Calculated properties

[r2SCAN] orthorhombic LiIr3 (Imm2): heat of formation = -0.20 eV atom⁻¹
[optB86b-vdW] monoclinic SiSeS (P21/c): heat of formation = -0.53 eV atom⁻¹
[r2SCAN] orthorhombic Ba2Sr3Pd (Cmcm): heat of formation = -0.21 eV atom⁻¹
[r2SCAN+rVV10] orthorhombic Rb2SnP2 (Ibam): heat of formation = -0.48 eV atom⁻¹
[r2SCAN+rVV10] Cs2GeS3 (C2/m): heat of formation = -1.16 eV atom⁻¹
[r2SCAN] Fe4Zn (R-3m): heat of formation = 0.03 eV atom⁻¹
[r2SCAN+U] tetragonal GaGeSbO6 (P42nm): heat of formation = -1.91 eV atom⁻¹
[HSE06+D3] rhombohedral lead zirconate (R-3): heat of formation = -2.52 eV atom⁻¹